Mg2PdAl (space group P4/mmm, no. 123) | GGA-PBEsol | heat of formation: -0.37 eV/atom
CuCoSe2 (space group P-4m2, no. 115) | r2SCAN+rVV10 (remark: not the ground state; doubtful; without LO-TO splitting) | top zone-centre optical mode: 248 1/cm
Ag5Al3 (space group P3m1, no. 156) | r²SCAN | mean atomic volume: 16.7 A^3/atom
HfMnCoPt (space group Pmmm, no. 47) | r2SCAN-L | theoretical E_gap: 0.00 eV
MnFe3PtCo (space group Pmm2) | GGA-PBEsol (remark: doubtful) | mean atomic volume: 11.6 A^3/atom
Au4Ga3Bi3 (space group P3m1, no. 156) | r2SCAN+SOC | DOS near EF (about ±0.2 eV): 0.394 states/eV per atom
Y7Ni2TeSe (space group Imm2, no. 44), [001] axis strained uniaxially by +1% | MACE-MPA-0 (machine-learned potential) | mean atomic volume: 25.7 A^3/atom
RbSeO2F (space group P21/m, no. 11) | HSE06+BSE | Eb^exc of the direct-exciton ground state: 2.616 eV | photon energy of the first optically allowed exciton resonance: 2.274 eV
BaYRe4P4 (space group P4/mmm, no. 123), at 3 GPa | HSE | bulk modulus: 134 GPa
Sr2OTe (space group P4/nmm, no. 129) | GGA-PBEsol | me*: 0.34 m_e
Ga4TeSe3 (space group P63mc), +1.5% uniaxial strain along [1-100] | HSE06@PBE | theoretical E_gap: 0.93 eV
Nb4Ag (space group I4/m, no. 87), in the Mo4Ag lattice | BEEF-vdW | DOS near EF (about ±0.2 eV): 0.942 states/eV per atom
C11H6ClO3P (space group P-1, no. 2), at 3 GPa | rVV10 | theoretical E_gap: 2.11 eV
AgHg2InSe4 (space group Ama2, no. 40) | PET-MAD-S 1.6 (machine-learned potential) | polycrystalline transverse sound velocity: 1.301 km s⁻¹ | Debye temperature from elastic wave velocities: 142.8 K
Hf4Ag3PdCu4 (space group Fmm2, no. 42) | HSE | DOS near EF (about ±0.4 eV): 0.337 states/eV per atom
GaAlAsSb (space group P3m1) | GGA-PBEsol | elastic stiffness constant C44: 26.02 GPa | ν (Hill average): 0.272 | empirically estimated Vickers hardness: 4.720 GPa | longitudinal wave velocity of the polycrystalline aggregate: 4.612 km s⁻¹ | polycrystalline transverse sound velocity: 2.582 km s⁻¹ | Debye temperature from elastic wave velocities: 288.9 K
Mg3CdHf4Pt6 (space group Pm) | GGA-PBEsol | mean atomic volume: 18.3 A^3/atom
KPN2 (space group Fd-3m) | GGA-PBEsol | ν (Hill average): 0.253 | longitudinal wave velocity of the polycrystalline aggregate: 9.980 km s⁻¹ | polycrystalline transverse sound velocity: 5.736 km s⁻¹ | Debye temperature from elastic wave velocities: 807.9 K
Mg2ZrGeO6 (space group R3, no. 146) | TPSS | heat of formation: -2.66 eV/atom
NiSi (space group Pmmn, no. 59), [100], [001] shear strain component = +1.2% | PET-OMat-S (machine-learned potential) | strain-induced change in total energy: 0.679 meV/atom | shear stress τ: 1.583 GPa
CmO2 (space group Fm-3m, no. 225) | PBEsol+SOC | largest local spin magnetic moment μ_spin: 5.640 μ_B | maximum absolute local orbital moment: 0.640 μ_B
Ge4SO7 (space group R3) | PET-OMat-S (machine-learned potential) | polycrystalline shear modulus in the Voigt-Reuss-Hill approximation: 21.38 GPa | Young's modulus E in the Hill approximation: 60.05 GPa | elastic stiffness constant C11: 114.7 GPa | elastic stiffness constant C12: 89.69 GPa | elastic stiffness constant C13: 70.46 GPa | elastic stiffness constant C33: 310.0 GPa
InLiO2 (space group P63/mmc, no. 194) | MACE-MPA-0 (machine-learned potential) (remark: without LO-TO splitting) | top zone-centre optical mode: 835 1/cm
YTiPt2 (space group P4/mmm, no. 123) | SCAN+rVV10 | theoretical E_gap: 0.00 eV
V2GaS4 (space group I41/amd), +2% uniaxial strain along [110], other dimensions held | PET-OMat-S (machine-learned potential) (remark: doubtful) | strain-induced change in total energy: 2.970 meV/atom | axial stress under uniaxial loading (tensile positive): 2.547 GPa
VO (space group P63mc, no. 186) | r²SCAN | heat of formation: -1.81 eV/atom; vs experiment: VO (face-centred cubic, NaCl type, Fm-3m): formation enthalpy -432 kJ/mol (298 K)
Au7Ge (space group Fm-3m, no. 225) | GGA-PBEsol | bulk modulus: 157 GPa
TaW6Al (space group R-3m, no. 166) | MS1 | mean atomic volume: 15.8 A^3/atom
Ag3In5 (space group Pmmm, no. 47) | vdW-DF3-opt2 | DOS near EF (about ±0.2 eV): 0.357 states/eV per atom
BaSrTi2O6 (space group P4/mmm, no. 123), (001) plane strained biaxially by -0.8% | PET-OMat-S (machine-learned potential) | strain-induced change in total energy: 1.691 meV/atom | average in-plane stress (tensile positive): -2.719 GPa
Rh3Co (space group Pm-3m), -1.5% uniaxial strain along [110] | PBEsol+DMFT | highest long-lived on-site d-electron moment in the paramagnetic (PM) phase: 0.799 μ_B | highest instantaneous on-site magnetic moment of the d electrons: 1.680 μ_B | quasiparticle mass enhancement factor m*/mb: 1.591
YCuSTe (space group P21/c) | GGA-PBEsol | wavenumber of the lowest-lying optical phonon at the Brillouin zone centre (negative if imaginary): 56.58 1/cm